DFT results

Crystal & Space group & Case & Functional & Remark & Result \\
\hline
cubic tantalum mononitride & Fm-3m & H randomly substituted for N, N-site fraction 12%, overall site fraction 5.8/100 & PBEsol & the perfect host distorts too; part may come from the host's own distortion & RMS atomic displacement from lattice sites 0.13 Å; largest principal strain against the perfect crystal at equal volume (in any cell, uncertain by up to 2 points) 0.9 % \\
cubic ruthenium aluminide & Pm-3m & S randomly substituted for Al, Al-site fraction 12%, overall site fraction 6.1/100 & PBEsol & - & RMS atomic displacement from lattice sites 0.13 Å; largest principal strain against the perfect crystal at equal volume (in any cell, uncertain by up to 2 points) 0.5 % \\
cubic cobalt disilicide & Fm-3m & random distribution of interstitial oxygen, 5.8 defects per 100 lattice sites & PBEsol & not fully relaxed & RMS atomic displacement from lattice sites 0.16 Å; largest principal strain against the perfect crystal at equal volume (in any cell, uncertain by up to 2 points) 0.6 %; mean coordination number (CN) of an interstitial with Si atoms 2; mean coordination number (CN) of an interstitial with Co atoms 1.9 \\
TiN & Fm-3m & randomly placed Al atoms on Ti sites, 5.8 per 100 lattice sites, or 12% of the Ti sites & PBEsol & - & RMS atomic displacement from lattice sites 0.04 Å; largest principal strain against the perfect crystal at equal volume (in any cell, uncertain by up to 2 points) 0.2 % \\
cubic IrAl & Pm-3m & random distribution of aluminum vacancies, Al-site fraction 24%, overall site fraction 11.8/100 & PBEsol & - & RMS atomic displacement from lattice sites 0.11 Å; largest principal strain against the perfect crystal at equal volume (in any cell, uncertain by up to 2 points) 0.4 % \\
hexagonal palladium silicide & P-62m & Si randomly substituted for Pd, Pd-site fraction 18%, overall site fraction 12.2/100 & PBEsol & part may come from the host's own distortion; the lattice partly rebuilt itself on relaxing; a cell changed shape, which a film might not allow & RMS atomic displacement from lattice sites 0.57 Å; largest principal strain against the perfect crystal at equal volume (in any cell, uncertain by up to 2 points) 4.0 % \\
TiSi2 & Fddd & randomly placed interstitial N atoms, 11.9 per 100 lattice sites & PBEsol & a cell changed shape, which a film might not allow & RMS atomic displacement from lattice sites 0.22 Å; largest principal strain against the perfect crystal at equal volume (in any cell, uncertain by up to 2 points) 4.5 %; mean coordination number (CN) of an interstitial with Si atoms 2; mean coordination number (CN) of an interstitial with Ti atoms 1.4 \\
tetragonal pentamolybdenum trisilicide & I4/mcm & random distribution of molybdenum vacancies, Mo-site fraction 10%, overall site fraction 6.2/100 & PBEsol & - & RMS atomic displacement from lattice sites 0.09 Å; largest principal strain against the perfect crystal at equal volume (in any cell, uncertain by up to 2 points) 0.5 % \\
Ni2Al3 & P-3m1 & randomly placed Ni atoms on Al sites, 3.0 per 100 lattice sites, or 5% of the Al sites & PBEsol & - & RMS atomic displacement from lattice sites 0.07 Å; largest principal strain against the perfect crystal at equal volume (in any cell, uncertain by up to 2 points) 0.2 % \\
orthorhombic iridium monosilicide & Pnma & random distribution of interstitial oxygen, 3.0 defects per 100 lattice sites & PBEsol & part may come from the host's own distortion & RMS atomic displacement from lattice sites 0.16 Å; largest principal strain against the perfect crystal at equal volume (in any cell, uncertain by up to 2 points) 2.2 %; mean coordination number (CN) of an interstitial with Si atoms 1.3; mean coordination number (CN) of an interstitial with Ir atoms 3 \\
cubic titanium monocarbide & Fm-3m & random distribution of titanium vacancies, Ti-site fraction 12%, overall site fraction 5.8/100 & PBEsol & many defects may have changed form on relaxing; some light atoms bonded to each other & RMS atomic displacement from lattice sites 0.25 Å; largest principal strain against the perfect crystal at equal volume (in any cell, uncertain by up to 2 points) 0.4 % \\
tetragonal titanium trialuminide & I4/mmm & site-exchange disorder, D0₂₂ structure, long-range order parameter S = 0.00, with 1 for perfect order and 0 for a random alloy & PBEsol & a cell changed shape, which a film might not allow & RMS atomic displacement from lattice sites 0.08 Å; largest principal strain against the perfect crystal at equal volume (in any cell, uncertain by up to 2 points) 7.6 % \\
cubic aluminum & Fm-3m & Si randomly substituted for Al, 2.9 defects per 100 lattice sites & PBEsol & - & RMS atomic displacement from lattice sites 0.02 Å; largest principal strain against the perfect crystal at equal volume (in any cell, uncertain by up to 2 points) 1.7 % \\
cubic PdAl & P2$_1$3 & site-exchange disorder, long-range order parameter S = 0.75, with 1 fully ordered and 0 fully disordered & PBEsol & - & RMS atomic displacement from lattice sites 0.21 Å; largest principal strain against the perfect crystal at equal volume (in any cell, uncertain by up to 2 points) 1.1 % \\
Al3Sc & Pm-3m & randomly placed interstitial O atoms, 5.8 per 100 lattice sites & PBEsol & - & RMS atomic displacement from lattice sites 0.09 Å; largest principal strain against the perfect crystal at equal volume (in any cell, uncertain by up to 2 points) 0.2 %; mean coordination number (CN) of an interstitial with Al atoms 3; mean coordination number (CN) of an interstitial with Sc atoms 1 \\
orthorhombic Ni$_5$Al$_3$ & Cmmm & random distribution of aluminum vacancies, Al-site fraction 17%, overall site fraction 6.2/100 & PBEsol & - & RMS atomic displacement from lattice sites 0.17 Å; largest principal strain against the perfect crystal at equal volume (in any cell, uncertain by up to 2 points) 1.3 % \\